{"compound": "trigonal Ga2SrBaSi2", "space_group": "P-3m1", "system": "(10-10) facet, terminated by a half layer of BaSr, with GaSi beneath", "method": "r²SCAN", "WF [eV]": 2.40}
{"compound": "cubic TiAg3Se4", "space_group": "P-43m", "system": "(100) facet, terminated by 2 Se, with Ag2Ti beneath", "method": "r2SCAN+rVV10", "WF [eV]": 6.15}
{"compound": "Pd3Se2", "space_group": "R32", "system": "(11-20) surface, ending in Pd over 2 Pd", "method": "r²SCAN", "WF [eV]": 4.62}
{"compound": "In3TeSe3", "space_group": "R-3", "system": "(11-23) surface, ending in 2 Se over Se", "method": "r2SCAN+rVV10", "WF [eV]": 5.18}
{"compound": "tetragonal Al21Pd8", "space_group": "I4_1/a", "system": "(110) facet, terminated by Al (out of 3 Al), with Al, PdAl and 3 Al beneath", "method": "r²SCAN", "WF [eV]": 4.39}
{"compound": "ThCr2Si2-type Co2LaSi2", "space_group": "I4/mmm", "system": "(001) facet, Si-terminated, with 2 Co beneath", "method": "r²SCAN", "WF [eV]": 4.85}
{"compound": "tetragonal Al6GaAuLa2", "space_group": "P4mm", "system": "(001) facet, terminated by a half layer of La, with Al beneath", "method": "r²SCAN", "WF [eV]": 3.05}
{"compound": "C15 Ni2Zr", "system": "(100) facet, terminated by a half layer of Zr, with 2 Ni beneath", "method": "r²SCAN", "WF [eV]": 3.89}
{"compound": "C15 Fe2Y", "space_group": "Fd-3m", "system": "(111) facet, Y-terminated, with 3 Fe beneath", "method": "r²SCAN", "WF [eV]": 2.53}
{"compound": "Mg5Rh2", "space_group": "P63/mmc", "system": "(10-11) surface, ending in Mg over Mg and 2 Rh", "method": "r²SCAN", "WF [eV]": 3.46}
{"compound": "hexagonal Ir3ZrB4", "space_group": "P6_3/m", "system": "(11-20) facet, B-terminated, with a half layer of Ir, a half layer of B and 2 Ir beneath", "method": "r²SCAN", "WF [eV]": 5.04}
{"compound": "monoclinic SrLaO4", "space_group": "Cm", "system": "(110) facet, O-terminated, with O and Sr beneath", "method": "r²SCAN", "WF [eV]": 4.82}